At the r2SCAN + T-matrix and Boltzmann transport level, F on the P site (F_P) in c-boron monophosphide (charge -1, 1 unpaired electron, F relaxed off the site, no free-carrier scattering, 1e20 defects/cm³, 300 K, relaxation-time approximation) (remark: this method missed its lab check on dopants that give free carriers; leaves out scattering by the defect's spin or reorientation) shows a phonon frequency f_50 at 50% of the accumulated κph of 3.1 THz and a MFP below which phonons contribute 50% of the lattice thermal conductivity of 730 nm.
According to r2SCAN + T-matrix and Boltzmann transport, Ni on Si's site in 4H-SiC (P63mc) (4H polytype, hexagonal (h) Si site, charge -2, 2 unpaired electrons, no free-carrier scattering, 1e20 defects/cm³, 300 K, relaxation-time approximation) (remark: this method missed its lab check on dopants that give free carriers; the defect's scattering is probably a little low; leaves out scattering by the defect's spin or reorientation) has a phonon frequency f_50 at 50% of the accumulated κph of 2.5 THz and a MFP below which phonons contribute 50% of the lattice thermal conductivity of 1700 nm.